Computed values

ordered Zn0.5Cd0.5N6 (P1, #1) / r2SCAN meta-GGA (remark: doubtful: the cell and its end members may not have kept one structure) / ΔH_mix relative to ZnN6 (C2) and CdN6 (C2) 6.272 meV per atom